Ge(100)-(2×1), with one H on each dimer atom, etch step (*Ge)2(*GeH)GeF + HF(g) + H2O(g) → (*Ge)2GeF2 + *GeH2 + H2O(g) (HF breaking the Ge-Ge dimer bond, with H2O as the proton's relay), 1.28 nm² cell / r²SCAN+rVV10 (remark: not checked against measurements) / co-adsorption energy of both molecules before reaction (negative if bound) -0.99 eV / reaction energy (from the separated reactants to the separated products) -0.67 eV / reaction energy (from the separated reactants to the adsorbed products, before desorption) -1.02 eV / desorption energy of the gaseous product 0.36 eV
α-cristobalite SiO2(101) with 4.9 Q3 silanols (single Si-OH) per nm², reaction O-Ru(C5H5)* + H2O + H2O → O-Ru(OH)* + CpH + H2O (co-reactant's ligand exchange; following O-H* + RuCp2 → O-Ru(C5H5)* + CpH; the grafted Ru is bonded to one O and one OH of the surface), 1.63 nm² supercell / ωB97M-V//r²SCAN+rVV10 (remark: not checked against measurements) / co-adsorption energy of both molecules before reaction (negative if bound) -1.61 eV / reaction energy (from the separated reactants to the separated products) 2.44 eV / reaction energy (from the separated reactants to the separated products, at the best site found) 2.29 eV
Si(110):H (1 H per top Si), etch step (*Si)(*SiH)SiF2 + HF(g) + H2O(g) → (*Si)SiF3 + *SiH2 + H2O(g) (HF breaking the Si-Si chain bond, with H2O as the proton's relay; once the site has reacted with 1 HF), cell area 1.25 nm² / HSE06-D3(BJ)//r²SCAN+rVV10 with a CCSD(T) cluster correction (remark: not checked against measurements) / co-adsorption energy of both molecules before reaction (negative if bound) -0.68 eV / reaction energy (from the separated reactants to the separated products) -0.64 eV / reaction energy (from the separated reactants to the adsorbed products, before desorption) -0.84 eV / desorption energy of the gaseous product 0.21 eV
NH2/NH-terminated β-Si3N4(0001) (6.0 and 6.0 nm⁻², respectively), etch step (*N)2(*NH)SiF + H2O(g) + H2O(g) → (*N)2SiF(OH)···*NH2 + H2O(g) (H2O adding across the Si-N back bond (to *NH), with a second H2O as the proton's relay), 1.50 nm² supercell / r²SCAN+rVV10 (remark: not checked against measurements) / co-adsorption energy of both molecules before reaction (negative if bound) -1.00 eV / reaction energy (from the separated reactants to the separated products) 0.54 eV / reaction energy (from the separated reactants to the adsorbed products, before desorption) 0.06 eV / desorption energy of the gaseous product 0.48 eV
aminated monoclinic HfO2(001) with 3.8 nm⁻² of bridging NH2 and 3.8 nm⁻² of bridging OH, etch step *Hf + *NH2 + HCl(g) + H2O(g) → *Hf-Cl + H2O(g) + NH3(g) (HCl turning NH2 into NH3, with H2O as the proton's relay), 1.06 nm² supercell / HSE06-D3(BJ)//r²SCAN+rVV10 (remark: not checked against measurements; the surface is metastable, as it has a lower form) / co-adsorption energy of both molecules before reaction (negative if bound) -1.12 eV / reaction energy (from the separated reactants to the separated products) -0.29 eV / reaction energy (from the separated reactants to the separated products, at the best site found) -0.63 eV / reaction energy (from the separated reactants to the adsorbed products, before desorption) -1.84 eV
(100)-(2×1) Si0.5Ge0.5 with one H on each dimer atom, etch step (*Ge)2GeF2 + HF(g) + H2O(g) → (*Ge)GeF3 + *GeH + H2O(g) (HF breaking the Ge-Ge back bond, with H2O as the proton's relay; once the site has reacted with 1 HF), 1.22 nm² supercell / ωB97M-V//r²SCAN+rVV10 (remark: not checked against measurements; one random arrangement of the alloy) / co-adsorption energy of both molecules before reaction (negative if bound) -0.98 eV / reaction energy (from the separated reactants to the separated products) -0.11 eV / reaction energy (from the separated reactants to the adsorbed products, before desorption) -0.49 eV / desorption energy of the gaseous product 0.38 eV
fluorinated anatase TiO2(101), with 5.2 terminal F and 5.2 bridging F per nm², etch step *TiF2 + *O + HF(g) + HF(g) → *TiF2-F + *O-H + HF(g) (HF splitting its H-F bond over TiF2 and O, with a second HF as the proton's relay), cell area 1.16 nm² / r²SCAN+rVV10 (remark: not checked against measurements) / co-adsorption energy of both molecules before reaction (negative if bound) -0.73 eV / reaction energy (from the separated reactants to the separated products) 0.40 eV / reaction energy (from the separated reactants to the adsorbed products, before desorption) 0.00 eV / desorption energy of the gaseous product 0.40 eV
4H-SiC(0001) with a monolayer of OH (one on each top-layer Si), etch step (*C)3Si(OH) + HF(g) + H2O(g) → (*C)3SiF + H2O(g) + H2O(g) (HF replacing OH, with H2O as the proton's relay), cell area 0.98 nm² / r²SCAN+rVV10 (remark: not checked against measurements; on the hexagonally stacked one of this polytype's two terraces) / co-adsorption energy of both molecules before reaction (negative if bound) -1.08 eV / reaction energy (from the separated reactants to the separated products) -0.16 eV / reaction energy (from the separated reactants to the adsorbed products, before desorption) -1.27 eV / desorption energy of both gaseous products 1.11 eV